Simulation summary

With MACE-MPA-0+D3(BJ) (machine-learned potential), we obtain for a sheet of WSeTe [R3m] (1 layer) a cleavage energy of 0.6 J/m2.